Simulation summary

formula; space group; theory; volume per atom [Å^3/atom]
Mg2LuB6; Cmmm, No. 65; DFT-PBEsol; 10
B2NAs; P3m1, No. 156; GFN1-xTB (tight binding); 10